CoNi2Se4 (010) (space group C2/m, monoclinic), film thickness 9.0 Å; HSE06; calculated VBM–CBM gap 0.00 eV
Mo2Se3Te (space group P2/m), sheet, 3 layers; LDA (remark: doubtful); VBM depth below vacuum 5.32 eV
LuYO4 (010) (space group Cm, monoclinic), film thickness 9.1 Å; PBEsol; VBM depth below vacuum 4.07 eV
Ti5Ir6Zn (space group Immm, orthorhombic); PET-OMat-S (machine-learned potential) (remark: without LO-TO splitting); highest Γ-point phonon frequency 300 cm⁻¹